crystal & theory & length of the new nickel–hydrogen bond in the first reaction product [Å] & MBO(Ni–H) for the new bond in the first product & charge on Ni in the first product from Hirshfeld population analysis [e] & r(Ge–C) for the bond formed in the second product [Å] & Mayer's bond order for the new germanium-carbon bond in the second-listed product & Hirshfeld charge on Ge in the second product [e] \\
\hline
gas-phase metathesis Ni(C3H5)(C5H5) + GeH$_{4}$ → NiH(C5H5) + GeH$_{3}$CH$_{2}$CHCH$_{2}$ & ωB97X-D3(BJ) & 1.54 & 0.97 & 0.21 & 1.96 & 0.98 & 0.28 \\